| Crystal | System | Method | Remark | Change in adsorption energy from the clean surface (positive if weaker) [eV] |
|---|---|---|---|---|
| Ru(C2H5)Cp(CO)2 adsorbed on Ru(10-15) precovered with 8.9 O per nm² | surface cell area 1.69 nm² | r2SCAN+rVV10//rev-vdW-DF2 | the same calculation in rev-vdW-DF2 missed its lab check on clean surfaces; the layer rearranges into a higher form than its reference, and a lower one may exist; the layer has a lower arrangement that the search missed; the search may have missed a lower arrangement of the layer; it binds differently on the clean surface | 1.89 |